Simulation summary

With r2SCAN, we obtain for RhAuTeO6 (P-31c, #163) an average partial charge on gold by Bader partitioning of 1.25 e, an average partial charge on rhodium by Bader partitioning of 1.54 e, an average partial charge on tellurium by Bader partitioning of 3.29 e and an average partial charge on oxygen by Bader partitioning of -1.01 e.
With HSE06, we obtain for MgIr2O6 (P42/mnm) a conduction-band effective mass of 1.60 mₑ.
With r2SCAN, we obtain for Al2NiHf (Cmcm, #63) an electric field gradient Vzz at Hf of -15.1 ×10²¹ V/m², a Hf-site field-gradient asymmetry parameter of 0.40, a magnitude of the Hf quadrupole coupling constant of 1227 MHz, a highest zero-field quadrupole resonance frequency of the Hf nuclei of 259 MHz, an electric field gradient Vzz at Ni of 3.84 ×10²¹ V/m² and a Ni-site field-gradient asymmetry parameter of 0.40.
With r2SCAN, we obtain for Al3AuPd5 (P63/mcm, #193) an atomic volume of 14.8 Å³ per atom.
With r2SCAN, we obtain for Al3PdSr (I4mm, #107) an average partial charge on strontium by Bader partitioning of 1.34 e, an average partial charge on palladium by Bader partitioning of -2.59 e and an average partial charge on aluminum by Bader partitioning of 0.41 e.
Calculations on CuCaSrSi3 (Fmmm, #69) with r2SCAN yield a Sr 4d PDOS at EF (states/eV/Sr atom) of 0.20, a Ca 3d PDOS at EF (states/eV/Ca atom) of 0.12, a Cu 3d PDOS at EF (states/eV/Cu atom) of 0.027 and a Si 3p PDOS at EF (states/eV/Si atom) of 0.12.
Calculations on CuNi2Ti (Pmmn, #59) with r2SCAN yield a bare conduction-electron plasma energy Ep of 4.22 eV, a minimum Drude plasma frequency over polarization directions of 3.13 eV, a lowest plasmon energy of 14.02 eV, a solar absorptivity of the opaque material of 41 %, a visible light transmittance of a 10 nm film of 16 % and a spectral width of the hyperbolic regime of 0.00 eV.
Calculations on GaHfCl5 (C2/c) with r2SCAN+rVV10 yield an atomic volume of 28.4 Å³ per atom.
With r2SCAN, we obtain for SnScLa2 (P4/mmm, #123) a wavelength of the dip in R(λ) of 420 nm and a minimum reflectance of the dip of 43 %.
With r2SCAN shifted to the HSE06 gap, we obtain for KNa2P3O6N3H3·2H2O (P-1, #2) a direct absorption onset at α = 1 μm⁻¹ of 7.80 eV, a calculated energy difference ΔE (absorption onset minus band gap) of 1.13 eV, a direct absorption onset at α = 10 μm⁻¹ of 8.43 eV, a direct optical absorption coefficient α at λ = 589 nm of 0.00 per μm and an ideal PCE at 0.5 μm absorber thickness (direct transitions only) of 0.0 %.
Calculations on double perovskite RuDySr2O6 with r2SCAN yield a second-order elastic constant C11 of 235 GPa, a second-order elastic constant C12 of 132 GPa, a second-order elastic constant C13 of 94.0 GPa, a second-order elastic constant C22 of 237 GPa, a second-order elastic constant C23 of 80.4 GPa and a second-order elastic constant C33 of 285 GPa.
Calculations on Sr2PdAuGa4 (Amm2) with r2SCAN yield a wavelength of the dip in R(λ) of 530 nm and a minimum reflectance of the dip of 44 %.